monoclinic Na₂BeF₄ in P2₁/c, No. 14 by r2SCAN => bulk modulus 42 GPa
RaBiO2I in Cmcm by r²SCAN+rVV10 => bulk modulus 38 GPa
tetragonal Cu₄MnSe₄ in I4̄2m, No. 121 by r2SCAN => bulk modulus 68 GPa
bridgmanite (MgSiO₃) in Pnma, No. 62 by r²SCAN+U => bulk modulus 257 GPa [measured: bulk modulus = 260 GPa (perovskite type)]